* Sr3In2Sn2 [Immm], (100) surface, 11.4 Å film: SG4 work function φ 3.50 eV
* trinickel silicide (Ni₃Si) [Pm-3m], (311) slab, film thickness 7.3 Å: LDA work function φ 5.00 eV
* HfNi₂Si₂ (hafnium nickel silicide) [P4/nmm], (100) slab, film thickness 5.5 Å: r²SCAN work function φ 4.64 eV
* (11-20) intermetallic Ba₄IrCuZn₂ surface [P-6m2], film thickness 11.1 Å: r²SCAN work function φ 2.48 eV
* (010) intermetallic SrY₂Ni₄Ga₂ surface [C2/m], film thickness 8.1 Å: HSE06 work function φ 3.30 eV
* Ca2Pt2Pd2P3 [I-4m2], (100) surface, 8.2 Å film: vdW-DF3-opt2 work function φ 4.46 eV
* SmTl [Pm-3m], (110) surface, 8.2 Å film: PBEsol (remark: doubtful: the cells may differ in a second way, such as a distortion that only some of them made, so their differences needn't come from the stated change) work function φ 3.42 eV
* Ni2CuIn2, (11-20) film, about 8 Å thick (on the ordered crystal's own axes): PBEsol work function φ 4.47 eV
* Au5Ag2 [C2/c], (100) surface, 12.8 Å film: HSE06 work function φ 4.81 eV
* Ti₂NbC (titanium niobium carbide) [C2/m], (100) slab, film thickness 9.9 Å: HISS work function φ 3.97 eV
* CuZn3Ga [Cmcm], (100) surface, 6.4 Å film: r²SCAN work function φ 4.60 eV
* intermetallic HfZrMo, (100) thin film, thickness ~8 Å, Nb replacing the outermost Zr atoms: HSE06 work function φ 3.43 eV
* (100) intermetallic YRuZn₂ surface [I4/mmm], film thickness 8.0 Å: OFR2 work function φ 3.59 eV
* Ti4Co [I4/m], (100) surface, 14.0 Å film: BEEF-vdW work function φ 3.79 eV
* SrPd2In [P63/mmc], (10-10) surface, 11.9 Å film: LDA work function φ 3.76 eV
* CoCu2Al8 [C2/m], (001) surface, 14.9 Å film: LDA work function φ 4.36 eV